gas-phase reaction SeH(OH) → Se + H2O by ωB97M(2)//PBE0-D3(BJ) (remark: not checked against measurements; the products need a change of spin) → activation enthalpy at 298 K (one step) 176.4 kJ/mol
calcium–krypton neutral-atom pair in isolation, most stable electronic state found, E = 0 for the dissociated atoms by scalar-relativistic Hartree-Fock (remark: not checked against measurements) → interaction energy (0.6 Å apart) 754.6 eV, interaction energy (0.7 Å apart) 476.3 eV, interaction energy (0.8 Å apart) 316.7 eV, interaction energy (0.9 Å apart) 213.9 eV, interaction energy (1 Å apart) 144.6 eV, interaction energy (1.1 Å apart) 100.9 eV